Simulation summary

amorphous InGaZnO4 of low density (5.24 g/cm³), O atom (of a hydroxyl; neighbours Zn at 1.96 Å (which has 4 O), Zn at 2.01 Å (4 O); H at 0.967 Å; 0.97 Å from the defect) at interstitial H (charge -1; as a hydroxyl; nearest metals Zn at 2.4 Å, Zn at 2.4 Å, Ga at 2.7 Å, In at 3.0 Å and Zn at 3.4 Å)
functional: HSE06 on r2SCAN geometries
remark: such values missed their lab check; a learned potential made the glass; metals trap two of the electrons, and in HSE06 such forms are almost never as stable as charge +1; includes a lasting rearrangement of the glass
¹⁷O quadrupolar coupling constant C_Q: -6.63 MHz
electric-field-gradient (EFG) asymmetry η: 0.30